compound	system	method	remark	thermochemical threshold Eth(0 K) [eV]
the gas-phase dissociative electron attachment e⁻ + NiPr → (CH3)2CN⁻ + H	parent molecule: isopropylnitrene	ωB97M-V//ωB97X-D3(BJ)	not checked against measurements	0.69